Formula; System; Method; Remark; In 1s BE shift (initial state only) vs. mean In BE of the defect-free film [eV]; In 1s binding energy shift in the initial-state approximation, relative to the same atom without the defect [eV]
a-In-Ga-O (cation ratio In:Ga = 3:1); "In atom (bonded to 5 O; to 6 O without the defect; 2.15 Å from the defect) at an O vacancy (charge 0; the missing O was bonded to 3 In; nearest metals In at 1.7 Å, In at 2.0 Å, In at 2.1 Å, In at 3.7 Å and In at 3.7 Å)"; r2SCAN; "not checked against measurements; a learned potential made the glass; the structure isn't a minimum in HSE06; it may ionize in a larger cell; with the core hole its sign may differ"; 0.15; 0.63